low-density amorphous InGaZnO4 (5.24 g/cm³), O atom (bonded to 3 In and 1 Ga; 2.48 Å from the defect) at an O vacancy holding one H (charge -1; as H on metal; the missing O was bonded to 1 In, 1 Ga and 1 Zn; nearest metals Ga at 1.5 Å, Zn at 1.7 Å, In at 2.3 Å, Zn at 3.0 Å and Zn at 3.3 Å) by r2SCAN (remark: not checked against measurements; a learned potential made the glass; it may ionize in a larger cell; metals trap two of the electrons, and in HSE06 such forms are almost never as stable as charge +1; without the cell's charged background, about 0.2 eV higher per unit of positive charge; with the core hole its sign may differ) → initial-state contribution to the O 1s binding energy shift from the average over O atoms in the defect-free film -0.22 eV, O 1s BE shift (initial state only, same atom, defective minus pristine) -0.23 eV
gas-phase protolysis Ru(Me-amd)2(CO)2 + CH3CH(CH3)OH → Ru(CH3CH(CH3)O)(Me-amd)(CO)2 + HMe-amd, HMe-amd: N,N'-dimethylacetamidine, Me-amd: N,N'-dimethylacetamidinate by r²SCAN-D4//ωB97X-D3(BJ) (ωB97X-V for some structures) (remark: the same calculation in ωB97M-V missed its lab check on transition metals' reaction enthalpies) → ΔHr(T = 298 K) 91.8 kJ/mol
protolysis reaction HfCl4(g) + (CH3)3CNH2(g) → Hf((CH3)3CNH)Cl3(g) + HCl(g) by transition-state theory with Eckart tunneling on ωB97M-V//ωB97X-D3(BJ) (remark: this method missed its lab check on rates) → log₁₀ of the second-order rate constant (cm³ molecule⁻¹ s⁻¹) in the infinite-pressure limit at 100 °C -22.2, log₁₀ of the second-order rate constant (cm³ molecule⁻¹ s⁻¹) in the infinite-pressure limit at 200 °C -20.6, log₁₀ of the second-order rate constant (cm³ molecule⁻¹ s⁻¹) in the infinite-pressure limit at 300 °C -19.5, log₁₀ of the second-order rate constant (cm³ molecule⁻¹ s⁻¹) in the infinite-pressure limit at 400 °C -18.8
6-fold site of α-AlF3(01-12), reaction Al* + 3 F* + 2 NH3(g) → Al vacancy + AlF3(NH3)2(g) at a top Al atom (originally bonded to 6 F), 1.92 nm² cell by RPBE//r²SCAN+rVV10 (remark: not checked against measurements) → total reaction energy per atom removed 1.21 eV
HCHO* → HCO* + H* on ethylbenzene-precovered Mo(110) (1.7 molecules/nm²), 1.75 nm² cell, PhEt: ethylbenzene by r²SCAN+rVV10//rev-vdW-DF2 (remark: the same calculation in rev-vdW-DF2 missed its lab check on clean surfaces' barriers; the search may have missed a lower arrangement of the layer; any barrier to entering the layer is left out) → apparent activation energy relative to the gas-phase reactant -2.24 eV
a free-standing (100) film of 6 cation layers cut from body-centred tetragonal (P42/mnm) ZnO, indexed on a 5.5 × 5.5 × 3.3 Å cell, 2×1 cell, with 2 HF taken up on each face per 36 Å² cell by LDA on r²SCAN+rVV10 geometries (remark: not checked against measurements; sensitive to the arrangement of H) → absolute vacuum-level difference between the two surfaces 0.00 eV
Rh_Mo in Mo3Si(110) (Si-terminated, site depth 4.1 Å) by rev-vdW-DF2 → height of Rh relative to the top atomic plane of the clean surface -4.11 Å, off-site displacement of Rh 0.05 Å, minimum Rh–Mo interatomic distance 2.49 Å, minimum Rh–Si interatomic distance 2.70 Å, AIM atomic charge q_Rh -0.68 e, maximum host-atom displacement Δr_max 0.06 Å
monoclinic HfO2 (P21/c), C on O's site next to a vacancy of O, on the O site with 4 Hf neighbours at a mean 2.20 Å and the O site with 3 Hf neighbours at a mean 2.08 Å, net spin 0 μB at charge +2 and 1 μB at charge +1, in a metastable form at charge +1 by DD-r²SCAN (remark: it has rearranged away from the named sites; one charge is never the lowest (negative U); such values missed their lab check) → E_rel (q = +2, from the q = +1 geometry) 1.45 eV, E_rel (q = +1, from the q = +2 geometry) 1.19 eV
wurtzite CdS (P63mc, no. 186), potassium interstitial defect by DD-RSH-CAM (remark: a lower state may be missing; this method missed its lab check) → maximum stable charge state, q_max 1 e, lowest stable charge state 0.00 e
alpha-Al2O3, beryllium atom occupying an aluminum lattice site, net spin 3 μB at charge +2 and 2 μB at charge +1 by HISS (remark: the spin is unsure; such values missed their lab check) → E_rel (q = +2, from the q = +1 geometry) 1.51 eV, mean number of phonons emitted (Huang–Rhys factor) on relaxing in charge state +2 from the charge +1 geometry 22, effective vibrational quantum ħΩ at charge +2 along the generalized coordinate Q between charge states +2 and +1 60 meV, E_rel (q = +1, from the q = +2 geometry) 1.53 eV, mean number of phonons emitted (Huang–Rhys factor) on relaxing in charge state +1 from the charge +2 geometry 21, effective vibrational quantum ħΩ at charge +1 along the generalized coordinate Q between charge states +2 and +1 64 meV
8-formula-unit CaTiO3 perovskite supercell with 4 Bi substituted for Ca and 4 Sc for Ti, one quasi-random cell, stress-free, space group Cc, pseudocubic axes a ≤ b ≤ c by PBEsol on r²SCAN+rVV10 geometries (remark: not checked against measurements) → avg. Ca Born effective charge (BEC, aa component) 2.60 e, mean calcium dynamical effective charge along the b axis 2.60 e, average Born effective charge of Ca along the c axis 2.70 e, avg. Bi Born effective charge (BEC, aa component) 4.54 e, mean bismuth dynamical effective charge along the b axis 4.54 e, average Born effective charge of Bi along the c axis 4.54 e
anatase TiO2 (I41/amd) with F/(F+O) = 1.56% (9.1×10²⁰ cm⁻³), periodic array of neutral dopants, at the undoped r2SCAN lattice, no spin-orbit coupling by r2SCAN (remark: not checked against measurements) → doping-induced valence band edge shift (aligned at the host cores) -0.046 eV, spectral weight retained by the valence band edge 97 %, fraction of the valence band edge state on fluorine 0.1 %, CBM shift upon doping, with host-core alignment 0.029 eV, CBM spectral weight 99 %, F contribution to the conduction band minimum 0.0 %
amorphous InGaZnO4 with an amorphous SiO2 overlayer, O atom (bonded to 1 O at 1.46 Å, 1 Zn at 2.13 Å, 1 Ga at 2.25 Å and 1 In at 2.35 Å; bonded to the added O; 3.3 Å into the amorphous InGaZnO4 from the interface) at interstitial O (charge 0; 3.2 Å into the amorphous InGaZnO4 from the interface) in a stack by r²SCAN ΔSCF on HSE06 geometries (remark: atoms' shifts narrowly missed their lab check; one small model of the interface; includes a wider rearrangement of the stack) → change in the same atom's O 1s binding energy on introducing the defect 1.62 eV
hydrogenated amorphous SiC with 42 atomic percent hydrogen (simulated as Si40C44H60), reaction Si-C + H2S → Si-SH + H-C of one molecule with one Si-C bond, at one 1.89 Å bond picked for a low product, with the attacked Si bonded to 4 C, and the leaving C to 1 H and 3 Si at angles of 84°, 113° and 116° to the bond by rev-vdW-DF2 on r²SCAN+rVV10 geometries (remark: barely checked against measurements; the glass is a bond-switching model; probably about 0.2 eV too low, to judge by coupled cluster on molecules; the highest of 2 saddles) → transition-state energy relative to the gas-phase molecule and pristine glass 1.81 eV, reaction barrier measured from the molecule's most stable state beside the bond 1.61 eV
Al(OH)2(H2O)-NHAl(OH)2(H2O) + H2O2(aq) Al-N bond-cleavage step without O-O scission, on a cluster model of AlN, 3 further explicit waters, etchant at 1 mol/L, a path on which the metal first binds the new group by r²SCAN-D4/SMD//B3LYP-D4 (remark: this method missed its lab check; the metal has fewer neighbors than in many solids, so may react far more easily than its film; the metal may hold too few waters; ωB97M-V's barriers on metals are below measured ones; forms with a further bridge, which can be much lower, were left out) → Δ‡G at 25 °C (greatest increase from the reactants or any preceding local minimum) 64.9 kJ/mol, log10 of the pseudo-first-order Eyring rate constant per bond in s⁻¹ at 25 °C and 1 mol/L etchant 1.4
amorphous In-Zn oxide (In:Zn = 2:1), O atom (bonded to 2 In and 2 Zn at 2.00 to 2.23 Å), defect-free, quenched sample 7 by LAK on r²SCAN geometries (remark: such values missed their lab check; a learned potential made the glass) → ¹⁷O NMR quadrupolar coupling parameter C_Q -2.43 MHz